Computed values

Compound & Symmetry & Case & Functional & Remark & Result \\
\hline
β-Ga$_{2}$O$_{3}$ & C2/m & Fe-on-Ga substitution complexed with a Zn-on-Ga substitution, most stable configuration of each charge state & HSE06 & not checked against measurements & relaxation volume in charge state -1 with the Fermi level at the valence band maximum 4.8 Å3; relaxation volume ΔV$_{rel}$ of the -1 charge state, Fermi energy at the conduction band edge -2.6 Å3 \\
monoclinic ZrO2 & P21/c & Mg on Zr's site next to Mg on Zr's site, in its lowest form at each charge & DD-r²SCAN & the pair may not be bound; not checked against measurements & relaxation volume in charge state -4 with the Fermi level at the valence band maximum 6.7 Å3; relaxation volume ΔV$_{rel}$ of the -4 charge state, Fermi energy at the conduction band edge 5.4 Å3; dE_f/dε_∥ ((001) biaxial strain, tension positive, charge state -4, E$_{F}$ = E$_{VBM}$) -131 meV/%; strain sensitivity of the charged-state formation energy at the VBM, q = -4, uniaxial tensile stress along [100], signed per unit tensile strain -184 meV/% \\
wurtzite AlN & - & Ge-on-Al substitution complexed with a S-on-N substitution, most stable configuration of each charge state & HSE06 & the pair may not be bound; not checked against measurements & relaxation volume in charge state +2 with the Fermi level at the valence band maximum 13.2 Å3; relaxation volume ΔV$_{rel}$ of the +2 charge state, Fermi energy at the conduction band edge 27.2 Å3; dE_f/dε_∥ ((001) biaxial strain, tension positive, charge state +2, E$_{F}$ = E$_{VBM}$) -58 meV/%; strain derivative of the defect formation energy for uniaxial stress along [100] (tensile strain positive), charge state +2, E$_{F}$ at the VBM, minimum over defect orientations -21 meV/%; max ∂E$_{form}$/∂ε for [100] uniaxial stress, tension positive, maximum taken over orientations, charge state q = +2, ε$_{F}$ = VBM -19 meV/% \\
monoclinic HfO$_{2}$ & P2$_{1}$/c & Nb-on-Hf substitution complexed with a Sr-on-Hf substitution, most stable configuration of each charge state & r2SCAN & the pair may not be bound; not checked against measurements & relaxation volume in charge state -3 with the Fermi level at the valence band maximum 18.8 Å3; relaxation volume ΔV$_{rel}$ of the -3 charge state, Fermi energy at the conduction band edge 16.2 Å3 \\
C-type Y$_{2}$O$_{3}$ & - & Ca-on-Y substitution complexed with H at an interstitial site, most stable configuration of each charge state & DD-r²SCAN & not checked against measurements & relaxation volume in charge state 0 4.0 Å3; minimum dE_f/dε over defect orientations for biaxial tensile strain in the (001) plane, charge state 0 -60 meV/%; biaxial strain coefficient of the defect formation energy ((001) plane, tensile positive), highest value over all orientations, charge state 0 -12 meV/%; dE_f/dε for uniaxial stress ∥ [110] (ε > 0 in tension, q = 0, min. over orientations) -39 meV/%; dE_f/dε for uniaxial stress ∥ [110] (ε > 0 in tension, q = 0, max. over orientations) -1 meV/% \\
cuprite Cu$_{2}$O & - & Ni at an interstitial site, minimum-energy geometry along the jump path & r2SCAN & a rival form or path lies close; a doubtful electronic state; not checked against measurements & relaxation volume in charge state +1 with the Fermi level at the valence band maximum 8.7 Å3; relaxation volume ΔV$_{rel}$ of the +1 charge state, Fermi energy at the conduction band edge 11.6 Å3 \\
wurtzite GaN & P6$_{3}$mc & Li-on-Ga substitution complexed with a P-on-N substitution, most stable configuration of each charge state & DD-r²SCAN & not checked against measurements & relaxation volume in charge state -1 with the Fermi level at the valence band maximum 11.8 Å3; relaxation volume ΔV$_{rel}$ of the -1 charge state, Fermi energy at the conduction band edge 5.7 Å3; dE_f/dε_∥ ((001) biaxial strain, tension positive, charge state -1, E$_{F}$ = E$_{VBM}$) -311 meV/%; strain sensitivity of the charged-state formation energy at the VBM, q = -1, uniaxial tensile stress along [100], signed per unit tensile strain -105 meV/% \\
Nb1 Si2 & P6$_{2}$22 & O diffusing interstitially, (001) in-plane diffusion, highest-lying saddle configuration, oxygen neighboured by 2 Si and 2 Nb & r2SCAN & rough, from a coarse k-mesh & V$_{rel}$ 10.3 Å3 \\
theta-Al$_{2}$O$_{3}$ & C2/m & N-on-O substitution complexed with H at an interstitial site, most stable configuration of each charge state & r2SCAN & the pair may not be bound; not checked against measurements & relaxation volume in charge state +2 with the Fermi level at the valence band maximum 6.7 Å3; relaxation volume ΔV$_{rel}$ of the +2 charge state, Fermi energy at the conduction band edge 21.1 Å3; dE_f/dε_∥ ((001) biaxial strain, tension positive, charge state +2, E$_{F}$ = E$_{VBM}$) -294 meV/%; strain sensitivity of the charged-state formation energy at the VBM, q = +2, uniaxial tensile stress along [100], signed per unit tensile strain -152 meV/% \\
cubic ZnTe & - & Al-on-Zn substitution complexed with an Al-on-Zn substitution, most stable configuration of each charge state & HSE06 & the pair may not be bound; not checked against measurements & relaxation volume in charge state +2 with the Fermi level at the valence band maximum 13.9 Å3; relaxation volume ΔV$_{rel}$ of the +2 charge state, Fermi energy at the conduction band edge 49.0 Å3; minimum dE_f/dε over defect orientations for biaxial tensile strain in the (001) plane, q = +2, E$_{F}$ at the VBM -39 meV/%; max. slope of formation energy vs. (001) biaxial tensile strain across orientational variants of the defect, q = +2, E$_{F}$ = VBM -36 meV/%; strain derivative of the defect formation energy for uniaxial stress along [110] (tensile strain positive), charge state +2, E$_{F}$ at the VBM, minimum over defect orientations -19 meV/%; max ∂E$_{form}$/∂ε for [110] uniaxial stress, tension positive, maximum taken over orientations, charge state q = +2, ε$_{F}$ = VBM -17 meV/% \\
CuAu-type InGaAs$_{2}$ & - & Br at an interstitial site, ordered alloy, lowest-energy configuration along the migration path & r2SCAN & a rival form or path lies close; not checked against measurements & relaxation volume in charge state +1 with the Fermi level at the valence band maximum 30.9 Å3; relaxation volume ΔV$_{rel}$ of the +1 charge state, Fermi energy at the conduction band edge 46.3 Å3 \\
N6 Ta5 & P6$_{3}$/mcm & La diffusing interstitially & r2SCAN & - & relaxation volume ΔV$_{rel}$ at the transition state 32.7 Å3; minimum La-N distance at the transition state 2.22 Å; minimum La-Ta distance at the transition state 2.70 Å \\
3C-GaP & - & Ga antisite on the P site, most stable configuration of each charge state & HSE06 & the spin is unsure; not checked against measurements & relaxation volume in charge state 0 9.0 Å3; minimum dE_f/dε over defect orientations for biaxial tensile strain in the (001) plane, charge state 0 -84 meV/%; biaxial strain coefficient of the defect formation energy ((001) plane, tensile positive), highest value over all orientations, charge state 0 -43 meV/%; dE_f/dε for uniaxial stress ∥ [110] (ε > 0 in tension, q = 0, min. over orientations) -72 meV/%; dE_f/dε for uniaxial stress ∥ [110] (ε > 0 in tension, q = 0, max. over orientations) -10 meV/% \\
zinc blende GaAs & F-43m & Ag-on-Ga substitution, most stable configuration of each charge state & HSE06 & - & relaxation volume in charge state 0 5.7 Å3; biaxial strain coefficient of the formation energy, (001) plane, tensile strain positive, charge state q = 0 -30 meV/%; dE_f/dε for uniaxial stress ∥ [110] (ε > 0 in tension, q = 0, min. over orientations) -39 meV/%; dE_f/dε for uniaxial stress ∥ [110] (ε > 0 in tension, q = 0, max. over orientations) 10 meV/% \\
Ni & Fm-3m & Mn on Ni's site next to a vacancy of Ni, in the lowest form on its migration path & RPBE & a rival form or path lies close; this method missed its lab check & V$_{rel}$ -1.6 Å3 \\
bixbyite In$_{2}$O$_{3}$ & - & Mg-on-In substitution complexed with a N-on-O substitution, most stable configuration of each charge state & HSE06 & not checked against measurements & relaxation volume in charge state +1 with the Fermi level at the valence band maximum 0.0 Å3; relaxation volume ΔV$_{rel}$ of the +1 charge state, Fermi energy at the conduction band edge 5.9 Å3 \\